Simulation summary

Crystal, Case, Method, Remark, Energy of the transition state relative to the gas-phase reactant [eV]
the reaction Ir(hfac)(CO)2* → Ir(CO)2* + hfac* on Ir(111) precovered with 11.2 Al per nm², "1.61 nm² cell, hfac: hexafluoroacetylacetonate", rev-vdW-DF2, this method missed its lab check on clean surfaces' barriers; the surface itself rearranges; the search may have missed a lower arrangement of the layer; the saddle is mainly another motion than the bond's breaking; further bonds break past the saddle, -5.55
MoO2Br2(ads) → MoO2Br(ads) + Br(ads) on Mo(110) at a CO precoverage of 10.7 nm⁻², 1.12 nm² cell, optB88-vdW//rev-vdW-DF2, the same calculation in rev-vdW-DF2 missed its lab check on clean surfaces' barriers; the saddle has no imaginary mode on a rigid slab; any barrier to entering the layer is left out, -0.58
reaction Rh(acac)(CO)2* → Rh(CO)2* + acac* on Rh(111) precovered with 5.1 C2H5 per nm², "1.57 nm² cell, acac: acetylacetonate", RPBE//rev-vdW-DF2, "the barrier may be too high, as the path starts above the reactants' lowest state; a lower path may have been missed", 4.74
the reaction Ru(CH2CHCHCH2)(PhEt)* → Ru(PhEt)* + CH2CHCHCH2* on Ru(0001) precovered with 7.5 NH per nm², "1.59 nm² cell, PhEt: ethylbenzene", rev-vdW-DF2, "this method missed its lab check on clean surfaces' barriers; the layer has a lower arrangement that the search missed; the barrier may be far too high, as the path may not begin at the reactant's lowest pose; a lower path may have been missed; only an estimate, as no saddle converged", 0.27